Simulation summary

- tetragonal W₄Rh₅Zn intermetallic (P4/mmm, no. 123): DFT-PBEsol ΔHf -0.25 eV per atom
- SnPbGeBr6 (P312): rev-vdW-DF2 ΔHf -0.98 eV per atom
- rhombohedral Ir₃Al₄ intermetallic (R3̄m, no. 166): DFT (LDA) (remark: doubtful: it includes the strain energy of another functional's geometry) ΔHf -0.83 eV per atom
- monoclinic Mg₂La₃In₄ intermetallic (C2/m, no. 12): DFT-r2SCAN ΔHf -0.57 eV per atom
- CuInSn2 (P4/mmm): PET-OMat-S (machine-learned potential) ΔHf 0.05 eV per atom
- Y4IrIn (F-43m): DFT-HSE06 ΔHf -0.69 eV per atom
- monoclinic RhPt₂Bi₄ intermetallic (C2/m, no. 12): DFT-HSE06 (remark: doubtful: it includes the strain energy of another functional's geometry) ΔHf -0.36 eV per atom
- KSnH (Ama2): PET-OMat-S+D3(BJ) (machine-learned potential) ΔHf -0.23 eV per atom
- rhombohedral zinc aluminum selenide (Zn₃Al₂Se₆) (R3, no. 146): DFT-HSE06 ΔHf -0.92 eV per atom
- Rh8InGaAl6 (I4/mmm): PET-MAD-S 1.6 (machine-learned potential) ΔHf -1.01 eV per atom
- Pd3NiGe8 (C2): PET-OMat-S (machine-learned potential) ΔHf -0.21 eV per atom
- orthorhombic Ba₂Mn₂CoNiP₄ (C222, no. 21): DFT-PBEsol ΔHf -0.92 eV per atom